Compound  Symmetry  System  Theory  Result
Ti2MoSi  P4/mmm  -  DFT-r2SCAN  N_3d(E_F) of Ti in states/(eV·Ti atom) 0.48; N_4d(E_F) of Mo in states/(eV·Mo atom) 0.34; N_3p(E_F) of Si in states/(eV·Si atom) 0.028
Ba₂YFeO₆  Fm3̄m, No. 225  -  r2SCAN+U  number of electrons in occupied 5p states per Ba atom 5.9; band center ε_5p − E_VBM of occupied Ba states -10.50 eV; number of electrons in occupied 4d states per Y atom 1.4; band center ε_4d − E_VBM of occupied Y states -2.65 eV; number of electrons in occupied 3d states per Fe atom 5.6; band center ε_3d − E_VBM of occupied Fe states -5.48 eV
Ni₃ZnC  Pm3̄m, No. 221  -  DFT-r2SCAN  unscreened Drude ħω_p 3.68 eV; position of the lowest plasmon resonance 16.33 eV; solar absorptivity of the opaque material 45 %; visible transmittance T_vis at a film thickness of 10 nm 32 %; avg. Im ε_inter for λ from 800 to 2500 nm 33
Sc₂CoPdC  P4/mmm, No. 123  -  DFT-r2SCAN  real part of the dielectric function at 633 nm 0.98; ε″(633 nm) 13
β-BaV₂(P₂O₇)₂  -  -  r2SCAN+U  net spin moment 0.19 μB/atom
Ir₂In₂Ga  Ibam, No. 72  193Ir Mössbauer spectrum  DFT-r2SCAN  δ_IS (Ir, rel. to Ir metal) -0.81 mm/s
C₁₀H₁₂Br₂CuN₄O₂  P1̄, No. 2  -  r2SCAN+rVV10  electron effective mass along a 31 m_e
Y₃IrGa₃Ge₂  P6̄2m, No. 189  -  DFT-r2SCAN  abs. cross section per particle volume (small sphere in water, 400–700 nm) 9.1 μm²/μm³; abs. cross section per particle volume (small sphere in water, 700–1350 nm) 2.3 μm²/μm³